First-principles data

Task: estimate the r2SCAN + T-matrix and Boltzmann transport result for a substitutional sodium impurity at the boron site in c-BN (charge -2, no free-carrier scattering, 1e20 defects/cm³) (remark: this method missed its lab check on dopants that give free carriers; the defect's scattering is probably a little low).
Answer: kL (T = 200 K) 583 W/(m·K), kL (T = 400 K) 287 W/(m·K) and kL (T = 600 K) 239 W/(m·K)

Task: estimate the DD-r2SCAN result for Co on Zn's site in wurtzite ZnO (P63mc) (in its lowest form at each charge) (remark: not checked against measurements).
Answer: relaxation volume in charge state 0 0.5 Å³, slope of the defect formation energy versus biaxial strain in the (001) plane (tensile positive) for charge state 0 -7 meV/% and slope of defect formation energy vs. axial tensile strain, uniaxial stress in the [100] direction, q = 0 -2 meV/%

Q: What does r2SCAN with a full core hole give for an O atom (neighbours Zn at 1.95 Å (which has 4 O), Zn at 1.97 Å (3 O), Zn at 2.00 Å (4 O), In at 2.30 Å (5 O); 1.88 Å from the defect) at an O vacancy (charge +2; the missing O was bonded to 1 In and 3 Zn; nearest metals In at 2.0 Å, Zn at 2.4 Å, Zn at 2.4 Å, Zn at 2.5 Å and Zn at 3.1 Å) in amorphous In-Ga-Zn oxide (In:Ga:Zn = 1:1:4) (1 eV broadening, energy scale calibrated to ZnO's measured peak) (remark: such values missed their lab check; a learned potential made the glass)?
A: The E_onset (O K-edge, σ = 0.25 Mb) is 531.84 eV, the centroid energy of the O K-edge absorption spectrum between 528 and 548 eV is 538.45 eV, the oxygen K-edge absorption peak energy (1st of 4 peaks) is 533.1 eV, the O K-edge photoabsorption peak location (no. 2 of 4) is 536.2 eV, the energy of the 3rd of 4 absorption maxima at the oxygen K edge is 538.8 eV and the energy of the 4th of 4 peaks in the oxygen K-edge X-ray absorption spectrum is 541.2 eV.

Q: What does LAK on r2SCAN geometries give for an O atom (bonded to 3 Ga; 2.73 Å from the defect) at an O vacancy holding one H (charge +1; as H on metal; the missing O was bonded to 1 In and 2 Ga; nearest metals Ga at 1.7 Å, In at 2.2 Å, Ga at 2.5 Å, Zn at 3.0 Å and Ga at 3.5 Å) in a-InGaZnO₄ (low density, 5.53 g/cc) (remark: such values missed their lab check; a learned potential made the glass)?
A: The nuclear quadrupole coupling constant C_Q of ¹⁷O is 4.58 MHz.

Q: What does rev-vdW-DF2//r2SCAN+rVV10 give for the reaction [C5H7O2]* + MoO2Br2 → Br* + [C5H7O2]MoO2Br* at a full inhibitor layer of acetylacetone (enol) (bound by Hacac → C5H7O2* + ½ H2; 3.3 per nm²) on clean Mo(110) (1.54 nm² cell) (remark: not checked against measurements; from a constrained structure, not a true saddle; the adsorbed precursor is ionized, so this holds only at about one per cell; the true top may be higher)?
A: The Ea from the adsorbed state is 1.32 eV.

Task: estimate the ωB97M(2)//PBE0-D3(BJ) result for the gas-phase reaction Al(MeCp)Cl2 → AlHCl2 + cyclo[C(CH2)CHCHCHCH] (remark: the same calculation in ωB97M-V missed its lab check on main-group barriers; a bond opens before this saddle, over an unknown barrier).
Answer: activation enthalpy ΔH‡ at 298 K, one step 217.5 kJ mol⁻¹

Task: estimate the r2SCAN+rVV10 result for the reaction AlMe2(OiPr) → AlMe(OiPr)* + Me* (AlMe2(OiPr) = isopropoxodimethylaluminium) on clean TiN(100) surface (1.16 nm² cell).
Answer: net Bader charge of the reacting Al atom at the TS 1.94 e and net Bader charge of the reacting C atom at the TS -0.42 e

Task: estimate the ωB97M-V/SMD//B3LYP-D4 result for the second intermediate in the aqueous cleavage of the Si-H bond of SiH(GeH3)2-H (a cluster model of SiGe) by OH⁻ (3 further explicit waters, etchant at 1 mol/L, associative path; at this point: with the bond broken and a new group on the center).
Answer: charge of the central Si in Knizia's intrinsic atomic orbital scheme 0.78 e, IAO atomic charge on the departing H atom -0.51 e and Wiberg bond order of the new Si–O bond 0.80

Q: What does PBE0-D3(BJ)//ωB97X-D3(BJ) give for the gas-phase electron-impact dissociative ionization TiF₂(OH) + e⁻ → OH⁺ + TiF₂ + 2e⁻ (remark: not checked against measurements)?
A: The thermochemical reaction threshold ΔE(0 K) is 18.01 eV.

Task: estimate the DFT-PBEsol result for wz-AlN with Sc on 25% of all cation sites, ordered into alternate cation layers along c (stress-free, Al36Sc12N48 cell) (remark: the same calculation in r2SCAN+rVV10 missed its lab check).
Answer: electromechanical coupling coefficient k_t² 13.2 %

Q: What does ωB97M-V//ωB97X-D3(BJ) give for the gas-phase dissociation YCl2(SMe)⁻ → YCl2⁻ + SMe (remark: not checked against measurements)?
A: The D(0 K) is 3.44 eV.

Task: estimate the DFT-HSE06 result for an interstitial copper atom in beta-Ga₂O₃ (in the lowest form on its migration path) (remark: a rival form or path lies close; the supercell may bias an open shell's anisotropy; not checked against measurements).
Answer: lowest principal elastic dipole moment at charge +2 and EF = Ev (positive sign: defect expands the lattice) 6.2 eV, intermediate principal value of the elastic dipole tensor (positive = expansive) for charge state +2, Fermi level at the VBM 14.4 eV and largest eigenvalue of the defect force-dipole tensor at charge +2, with the Fermi level at the valence band edge (positive when the defect expands the lattice) 22.8 eV

Q: What does BEEF-vdW on rev-vdW-DF2 geometries give for an ordered monolayer of the carboxylic acid C13H23F3O2 (R-COOH → RCOO* + H*, R = 12,12,12-trifluorododecyl, H* on a surface anion) on bare monoclinic HfO2(-111) (4.58 molecules per nm², 2 per cell) (remark: not checked against measurements)?
A: The grafting energy per molecule from the vapour onto the ungrafted surface (favourable when negative) is -1.98 eV.

Q: What does r2SCAN+rVV10 give for a freestanding (001)-oriented Hf₀.₅Zr₀.₅O₂ thin film 6 cation layers thick, cut from the ferroelectric orthorhombic Pca2_1 phase (polar axis c, Hf and Zr in alternate planes, with 1 H2O taken up on each face and 1 × (H⁺ taken off on the positive face and H⁺ added on the negative face) per 26 Å² cell) (remark: not checked against measurements)?
A: The CN_eff (cation layer 1 from the polarization's positive face) is 5.5, the CN_eff (cation layer 2 from the polarization's positive face) is 6.8, the CN_eff (cation layer 3 from the polarization's positive face) is 6.8, the CN_eff (cation layer 4 from the polarization's positive face) is 6.8, the CN_eff (cation layer 5 from the polarization's positive face) is 6.7 and the CN_eff (cation layer 6 from the polarization's positive face) is 6.3.

Task: estimate the DFT-r2SCAN result for a complex of a substitutional arsenic impurity at the silicon site and a carbon vacancy defect in 4H-CSi (on the hexagonal site of C and the hexagonal site of Si, net spin 0 μB at charge +1 and 1 μB at charge 0) (remark: the carrier changes its orbital on the way; from an extrapolated curve; such barriers missed their lab check, and real ones can be far lower).
Answer: classical e⁻ capture barrier (CCD curve crossing, q_initial = +1) 0.08 eV

Task: estimate the CCSD(T)//ωB97X-D3(BJ) result for the removal of one fluorine atom from an isolated CH₂FCH₂F molecule to leave CH₂FCH₂ (parent molecule: 1,2-difluoroethane) (remark: not checked against measurements).
Answer: bond dissociation energy (BDE) at 0 K 4.76 eV

Task: estimate the r2SCAN+rVV10 result for a Cl atom (in Cl3Hf; bonded to Hf, and to Al of the surface; Cl-Hf 2.60 Å, Cl-surface Al 2.24 Å) of the adsorbed product of the step HfCl4 → HfCl3* + Cl* on clean α-Al₂O₃(0001) (coverage 0.73 per nm²) (remark: the product may have lower forms).
Answer: height h above the top non-H atom of the adsorbate-free slab 2.5 Å

Task: estimate the ωB97X-D3(BJ) result for gaseous MnO(OH)⁺ (quartet, cation of: hydroxooxomanganese).
Answer: zero-point vibrational energy 0.405 eV

Q: What does LC-ωPBE-D3(BJ)/SMD//B3LYP-D4 with no outer waters give for the aqueous half-reaction [MoOCl(OH)2(H2O)2] + H⁺ + e⁻ ⇌ [MoCl(OH)3(H2O)2] (remark: the same calculation in ωB97M-V/SMD missed its lab check; the method's mean absolute error on like measurements is 0.44 V)?
A: The standard reduction potential on the SHE scale is -0.03 V.

Task: estimate the harmonic transition-state theory on optB88-vdW//rev-vdW-DF2 result for the reaction Ru(EtCp)* + O* → Ru(cyclo[C(CHCH3)CHCHCHCH])* + OH* on Ru(10-11) (remark: the same calculation in rev-vdW-DF2 missed its lab check on barriers; the barrier may be too low, as DFT didn't follow the whole path).
Answer: log10 of the forward rate constant in s⁻¹ at 200 °C, per site at unit coverages -1.3, log10 of the forward rate constant in s⁻¹ at 300 °C, per site at unit coverages 1.3, log10 of the forward rate constant in s⁻¹ at 400 °C, per site at unit coverages 3.0 and log10 of the backward rate constant in site⁻¹ s⁻¹ at 300 °C and unit coverages 3.4

Task: estimate the RPBE ΔSCF on r2SCAN+rVV10 geometries result for a Cl atom (in ClSi; bonded to Si) of reacted Si2Cl6 (split into ClSi (on W), Cl2Si (on W) and 3 × Cl (on W)) on clean W(110) (coverage 0.88 per nm²) (remark: its lab check passed, but had no case like this; other products may be lower).
Answer: Fermi-referenced Cl 2p3/2 XPS binding energy calibrated to a single measured peak 199.03 eV

Q: What does ωB97X-D3(BJ) give for the exchange reaction Rh(CH₂CHCH₂)₃(g) + AlH(CH₃)₂(g) → RhH(CH₂CHCH₂)₂(g) + Al(CH₂CHCH₂)(CH₃)₂(g)?
A: The newly formed Rh–H bond distance in product 1 is 1.52 Å, the first-product Mayer bond order for the newly created Rh–H bond is 0.86, the q_Rh (Hirshfeld, product 1) is 0.29 e, the d(Al–C) of the new bond in the second product is 2.00 Å, the Al–C Mayer bond order in the second product (new bond) is 1.48 and the Hirshfeld charge on Al in the second product is 0.49 e.

Q: What does rev-vdW-DF2 give for Al in place of one Ti atom 4.5 Å below the Si-terminated C49-TiSi2(021) surface (axes a < c < b) (remark: the real surface would probably be partly covered by its own adatoms; metastable, as a structure with a displaced host atom lies lower)?
A: The z(Al) − z(top atoms of clean surface) is -4.31 Å, the distance of Al from the ideal lattice position is 0.17 Å, the d_min(Al–Si) is 2.55 Å, the q_Bader(Al) is 1.72 e and the largest shift in a host atom's position is 0.17 Å.

Q: What does scalar-relativistic ωB97M-V give for the H + Se system (two neutral atoms in free space) (lowest electronic state found, relative to the separate atoms) (remark: not checked against measurements)?
A: The interatomic potential energy U(r) at r = 0.05 Å is 6615.0 eV, the interatomic potential energy U(r) at r = 0.07 Å is 4147.8 eV, the interatomic potential energy U(r) at r = 0.1 Å is 2435.9 eV, the interatomic potential energy U(r) at r = 0.125 Å is 1702.1 eV, the interatomic potential energy U(r) at r = 0.15 Å is 1241.7 eV and the interatomic potential energy U(r) at r = 0.2 Å is 712.4 eV.

Q: What does HSE06 on r2SCAN geometries give for InAs (F-43m) with Zn on 6.25% of the In sites (1.1×10²¹ cm⁻³) (periodic array of neutral dopants, at the undoped r2SCAN+rVV10 lattice, no spin-orbit coupling) (remark: not checked against measurements)?
A: The free holes per dopant is 1 and the theoretical undoped host band gap is 0.382 eV.

Task: estimate the DFT-r2SCAN result for Sn_W in a-W₄N (mean over sites) (remark: a learned potential made the glass).
Answer: q_Bader(Sn) -0.06 e, V_Bader(Sn) 17.8 Å³, Sn magnetic moment 0.0 μ_B and minimum interatomic distance to Sn 2.58 Å

Q: What does r2SCAN with HSE06 band edges give for a substitutional tantalum impurity at the barium site in tetragonal BaO₃Ti (remark: the perfect host is probably unstable at 0 K; a further charge may be stable)?
A: The highest thermodynamically stable charge state is 3 e and the lowest value of q among the stable charge states is 1 e.

Task: estimate the r2SCAN ΔSCF on r2SCAN+rVV10 geometries result for a C atom (bonded to 3 H and Al; one of 3 alike) of intact adsorbed AlMe3 on amorphous SiO2 with 4.1 Si-CH3 per nm² (coverage 0.69 per nm²) (remark: not checked against measurements; one small patch, and a learned potential made the glass; at best metastable, as a reacted form is lower).
Answer: C 1s core-level shift (CLS) referenced to C coordinated by 3 H and Al in the free AlMe3 molecule -1.84 eV, initial-state contribution to the C 1s core-level shift relative to C bonded to 3 H and Al in gas-phase AlMe3 -1.07 eV and final-state (screening) part of the C 1s shift (relative to C bonded to 3 H and Al in gaseous AlMe3) -0.77 eV

Task: estimate the DFT-PBEsol result for a kink in a densely packed, square-faceted step of type A on the (111) facet of Pt (Fm3̄m) (unreconstructed, from the vicinal (15 13 23) surface with kinks 12.5 Å apart and terraces 9.1 Å wide, mean over the Pt atoms with 10 neighbours within 3.32 Å).
Answer: atomic shift from the bulk-truncated position perpendicular to the vicinal plane (positive toward the vacuum) 0.18 Å, mean bond strain with respect to the bulk crystal 0.8 % and mean energy of the filled d states (EF set to zero) -2.83 eV

Task: estimate the rev-vdW-DF2//r2SCAN+rVV10 result for the reaction In(CH3)2* → InCH3* + CH3* (decomposition of an adsorbed fragment; the group's CH3 moves to a surface Si atom that is three or more bonds from its site, and its In atom bonds to a surface Si atom that is two bonds from its site) at the two atoms of one dimer (Si-In(CH3)2 and Si-CH3) on clean Si(001)-(2×1) apart from the reaction site (2.36 nm² cell) (remark: not checked against measurements; the surface rearranged as it relaxed).
Answer: reaction energy for forming the product at the most favorable site found -1.66 eV

Q: What does rev-vdW-DF2 give for the IrSi(011) surface step from NH₂* + O* to NH* + OH* (terminating layer Si, crystal axes b < a < c)?
A: The N-H separation at the saddle point for the dissociating bond is 1.30 Å, the H···O distance in the TS geometry (bond making) is 1.24 Å, the imaginary frequency of the transition state (magnitude, rigid slab) is 1128 1/cm, the transition-state net Bader charge of the adsorbate is -1.89 e and the ΔE_ZPE‡ for the forward reaction is -0.08 eV.

Q: What does LAK on r2SCAN geometries give for an O atom (bonded to 1 In, 1 Ga and 1 Zn at 1.81 to 2.09 Å) in amorphous In-Ga-Zn-O (In:Ga:Zn = 2:1:1) (defect-free, quenched sample 2) (remark: such values missed their lab check; a learned potential made the glass)?
A: The nuclear quadrupole coupling constant C_Q of ¹⁷O is 5.43 MHz.